First-principles data

| Formula | System | Theory | Remark | Result |
|---|---|---|---|---|
| Si dangling bond with three Si back-bonds near the SiO2/Si0.75Ge0.25(001) interface, the Si0.75Ge0.25 strained to Si | 0.8 Å into the Si0.75Ge0.25 from interface 2, total charge -1, reaction: Si-H + H in a bond of the channel → bare Si + H2 | HISS | one path at one site in one model; the bonds that change differ from those named; the products have a lower arrangement; the same calculation in HSE06 missed its lab check | energy of the final state relative to the neutral dangling bond alone, H2 in the gas and an electron at the conduction edge of Si0.75Ge0.25 0.52 eV |
| gas-phase reaction AlH3 + NH3 → AlH2(NH2) + H2 | - | PBE0-D3(BJ) | - | absolute value of the TS imaginary frequency 1279 1/cm; RTS(N-H) for bond breaking 1.405 Å; RTS(Al-H) for bond breaking 1.811 Å; length of the incipient H-H bond at the saddle point 1.004 Å; Al-N distance of the forming bond at the TS 1.900 Å |